Q: What does r2SCAN+rVV10 give for Sr+Ge co-substituted AlN in the zinc blende structure (cation site fractions: Sr 8.33%, Ge 8.33%) (stress-free, one quasi-random Al40Sr4Ge4N48 cell)?
A: The effective coordination number of N is 3.7 and the mean bond length at N sites is 1.901 Å.

Q: What does r2SCAN+rVV10 give for layered hexagonal (held flat) Al0.75Sc0.25N with Si on 6.25% of the cation sites and compensating vacancies on 2.08% of the cation sites (clamped to the wurtzite phase's (0001) plane at -2% biaxial strain, one quasi-random Al32Sc12Si3N48 cell)?
A: The effective coordination number of N is 3.1 and the mean bond length at N sites is 1.823 Å.

Q: What does r2SCAN+rVV10 give for magnesium and silicon co-doped AlN, hexagonal BN-like polymorph with planarity enforced, 16.7% and 16.7% of cation sites respectively (clamped to the wurtzite phase's (0001) plane at +3% biaxial strain, one quasi-random Al32Mg8Si8N48 cell)?
A: The effective coordination number of N is 4.0 and the mean bond length at N sites is 1.881 Å.

Task: estimate the r2SCAN+rVV10 result for Mg+Mo co-substituted AlN in the zinc blende structure (cation site fractions: Mg 37.5%, Mo 12.5%) (stress-free, one quasi-random Al24Mg18Mo6N48 cell).
Answer: effective coordination number of N 3.6 and mean bond length at N sites 1.930 Å

Q: What does r2SCAN+rVV10 give for magnesium and molybdenum co-doped GaN, hexagonal BN-like polymorph with planarity enforced, 12.5% and 4.17% of cation sites respectively (stress-free, one quasi-random Ga40Mg6Mo2N48 cell)?
A: The effective coordination number of N is 3.7 and the mean bond length at N sites is 1.962 Å.

Q: What does r2SCAN+rVV10 give for Sr+Zr co-substituted AlN in the zinc blende structure (cation site fractions: Sr 4.17%, Zr 4.17%) (stress-free, one quasi-random Al44Sr2Zr2N48 cell)?
A: The effective coordination number of N is 3.8 and the mean bond length at N sites is 1.905 Å.

Q: What does r2SCAN+rVV10 give for Be+Zr co-substituted GaN in the zinc blende structure (cation site fractions: Be 16.7%, Zr 16.7%) (stress-free, one quasi-random Ga32Be8Zr8N48 cell)?
A: The effective coordination number of N is 3.9 and the mean bond length at N sites is 1.940 Å.

Q: What does r2SCAN+rVV10 give for Li+V co-substituted AlN in the zinc blende structure (cation site fractions: Li 12.5%, V 12.5%) (stress-free, one quasi-random Al36Li6V6N48 cell)?
A: The effective coordination number of N is 3.8 and the mean bond length at N sites is 1.883 Å.

Q: What does r2SCAN+rVV10 give for zinc blende AlN with B on 16.7% of the cation sites and Lu on 16.7% of the cation sites (stress-free, one quasi-random Al32B8Lu8N48 cell)?
A: The effective coordination number of N is 2.8 and the mean bond length at N sites is 1.761 Å.

Task: estimate the r2SCAN+rVV10 result for layered hexagonal (held flat) AlN with Li on 8.33% of the cation sites and Ta on 8.33% of the cation sites (stress-free, one quasi-random Al40Li4Ta4N48 cell).
Answer: effective coordination number of N 4.4 and mean bond length at N sites 1.953 Å

Q: What does r2SCAN+rVV10 give for rock salt AlN with Li on 8.33% of the cation sites and Ti on 16.7% of the cation sites (stress-free, one quasi-random Al36Ti8Li4N48 cell)?
A: The effective coordination number of N is 5.8 and the mean bond length at N sites is 2.034 Å.